{"formula": "RuCoSi", "sg": "P4/nmm", "case": "(001) biaxial strain, ε = -1.5%", "xc": "SevenNet-l3i5 (machine-learned potential)", "cell volume per atom [A^3/atom]": 12.3}
{"formula": "Sr2PdH4", "sg": "I4/mmm", "xc": "PBEsol", "Debye temperature ΘD from the average sound velocity [K]": 297.9}